DFT results

## intermetallic VRuRhPt in Pmmm, no. 47
GGA-PBEsol results
ΔEf: -0.38 eV per atom